Q: What does r2SCAN meta-GGA give for an In atom (bonded to 5 O; 3.62 Å from the defect) at interstitial H (charge -1; as a hydroxyl; nearest metals Zn at 2.4 Å, In at 2.7 Å, In at 2.8 Å, Zn at 2.9 Å and In at 2.9 Å) in low-density a-InGaZnO4 (ρ = 4.75 g/cm³) (remark: not checked against measurements; a learned potential made the glass; metals trap two of the electrons, and in HSE06 such forms are almost never as stable as charge +1; includes a lasting rearrangement of the glass; without the cell's charged background, about 0.2 eV higher per unit of positive charge; with the core hole its sign may differ)?
A: The In 1s XPS binding energy shift (initial-state approximation) referenced to the mean of all In sites in the defect-free film is 0.02 eV and the change in the atom's initial-state In 1s binding energy on introducing the defect is 0.03 eV.